Simulation summary

When a neutral Y vacancy in YNi$_4$Sb$_2$ (yttrium nickel antimonide) in P4$_2$/mnm (28-atom cell, from the pure elements) is calculated with DFT (r2SCAN), the formation energy is 2.68 eV.
When Ti$_5$GaSb$_2$ (titanium gallium antimonide) in I4/mcm is calculated with PET-OMat-S (machine-learned potential) (remark: without LO-TO splitting), the highest-frequency Γ mode without LO–TO splitting is 317 cm-1.
When the (110) surface plane of Ta-Ru-Ni-Sn compound Ta$_2$RuNiSn$_2$ in I-42d (6.4 Å film) is calculated with DFT (r2SCAN), the WF is 4.56 eV.
We ran DFT (r2SCAN) on Ru on the Rh site in Rh-Pd compound RhPd$_2$ in I4/mmm (1 in 9) and found that its cell parameter a is 2.735 angstrom, its unit-cell edge length c is 11.79 angstrom, its mean dopant–neighbour distance over the 12 closest atoms is 2.725 angstrom and its relative change in volume per atom is 0.061 %.